DFT results

perovskite NaSbO3 was studied in DD-RSH-CAM with spin-orbit coupling, where its calculated DD-RSH-CAM Eg(min. direct) − Eg(fundamental) equals 0.00 eV.
Within DD-RSH-CAM, MgCN2 (space group Cmcm) is found to have a calculated DD-RSH-CAM Eg(min. direct) − Eg(fundamental) of 0.10 eV.
Within DD-RSH-CAM with spin-orbit coupling, monoclinic SnGeSeS (space group P2_1/m) is found to have a calculated DD-RSH-CAM Eg(min. direct) − Eg(fundamental) of 0.25 eV.
Within DD-RSH-CAM, KCN (space group P4mm) is found to have a calculated DD-RSH-CAM Eg(min. direct) − Eg(fundamental) of 0.51 eV.